Simulation summary

Q: What does rev-vdW-DF2 give for Co(acac)3 adsorbed on Co/Si-terminated CoSi2(110) (acac: acetylacetonate)?
A: The nearest surface Co distance from adsorbate C is 2.11 angstrom, the nearest surface Si distance from adsorbate O is 1.79 angstrom, the nearest surface Si distance from adsorbate C is 1.95 angstrom, the nearest surface Co distance from adsorbate O is 1.98 angstrom, the d_max(C-C) within the adsorbate is 1.52 angstrom and the r_max(Co–O), adsorbate-internal bonds is 2.03 angstrom.